With GGA-PBEsol, we obtain for intermetallic HfZrCoNi (space group Amm2, #38) a K$_{0}$ of 161 GPa.
Calculations on TiCoIrSn (space group I-4m2) with SevenNet-0 (machine-learned potential) (remark: doubtful: it relaxed to a cell whose proportions differ from the given one's by over 8%) yield a K$_{0}$ of 177 GPa.
Calculations on Au2TeS (space group Cmc21) with PET-OMAD-S (machine-learned potential) yield a K$_{0}$ of 31 GPa.
Calculations on Al$_{6}$As$_{5}$Sb (space group C222, #21) with GGA-PBEsol yield a K$_{0}$ of 68 GPa.
With GGA-PBEsol, we obtain for cadmium zinc telluride (CdZn$_{2}$Te$_{3}$) (space group Cmc2$_{1}$, #36) a K$_{0}$ of 46 GPa.
Calculations on ordered Zn$_{0.5}$Cd$_{0.5}$SnPAs (space group C2, #5) with GGA-PBEsol yield a K$_{0}$ of 63 GPa.
Calculations on ordered LuSi$_{0.75}$Ge$_{0.25}$S (space group I$\bar{4}$2m, #121) with MACE-MPA-0 (machine-learned potential) yield a K$_{0}$ of 109 GPa.
With GGA-PBEsol, we obtain for ordered Mg$_{0.5}$Zn$_{0.5}$Ga$_{3}$ (space group P4/mmm, #123) a K$_{0}$ of 61 GPa.